PBE+D3(BJ) run on ScBiSe2Te (space group R3m) (remark: without LO-TO splitting) finished: highest optical phonon frequency at Γ = 248 1/cm
PBEsol run on cubic CsPbBr3 (space group Pm-3m), +1.5% shear strain between [110] and [001] finished: nearest-neighbor distance averaged over all atoms = 3.180 Å, shortest bond length from Cs to its first coordination sphere = 4.137 Å, distance from Cs to its farthest first-shell neighbor = 4.181 Å